Calculated properties

DFT (r2SCAN) gives Ti<sub>4</sub>TaRh<sub>3</sub> in P4/mmm a density of 9.197 g/cm3, an average nearest-neighbor distance of 2.693 Å, an a of 3.124 Å, a unit-cell parameter c of 12.60 Å and a Rh-site bond length averaged over the 12 nearest neighbours of 2.816 Å.
DFT (r2SCAN) predicts that K<sub>2</sub>AgRhF<sub>6</sub> in Fm-3m has a density of 4.213 g/cm3, an average nearest-neighbor distance of 2.231 Å, an a of 8.596 Å and an average distance from K to its 12 nearest neighbors of 3.044 Å.
hybrid DFT (HSE06) gives HgTa<sub>2</sub>O<sub>6</sub> in Imm2 a density of 9.336 g/cm3, an average nearest-neighbor distance of 1.981 Å, an a of 5.617 Å, a unit-cell parameter b of 7.719 Å, a unit-cell parameter c of 5.402 Å and a Hg-site bond length averaged over the 5 nearest neighbours of 2.358 Å.
r²SCAN+rVV10 gives CaSr<sub>2</sub>Br<sub>6</sub> in R-3m a density of 3.657 g/cm3, an average nearest-neighbor distance of 3.002 Å, an a of 4.441 Å, a unit-cell parameter c of 55.40 Å and a Sr-site bond length averaged over the 6 nearest neighbours of 3.032 Å.
DFT (r2SCAN) gives MoGeC<sub>2</sub> in P3m1 a density of 6.472 g/cm3, an average nearest-neighbor distance of 1.970 Å, an a of 3.204 Å, a unit-cell parameter c of 11.12 Å and a Ge-site bond length averaged over the 4 nearest neighbours of 1.974 Å.
DFT (r2SCAN) predicts that ZrCu<sub>4</sub>Sn in F-43m has a density of 8.703 g/cm3, an average nearest-neighbor distance of 2.636 Å, an a of 7.076 Å and a Cu-site bond length averaged over the 6 nearest neighbours of 2.502 Å.
DFT (r2SCAN) predicts that Zn<sub>6</sub>SeO<sub>5</sub> in P31m has a density of 5.778 g/cm3, an average nearest-neighbor distance of 2.008 Å, an a of 5.815 Å, a unit-cell parameter c of 5.411 Å, an average distance from O to its 4 nearest neighbors of 1.993 Å and an average distance from Se to its 4 nearest neighbors of 2.407 Å.
DFT (PBEsol) predicts that Si3CO8 in P1 has a density of 2.206 g/cm3, an average nearest-neighbor distance of 1.524 Å, an a of 4.650 Å, a unit-cell parameter b of 6.593 Å, a unit-cell parameter c of 6.599 Å and an average distance from Si to its 4 nearest neighbors of 1.631 Å.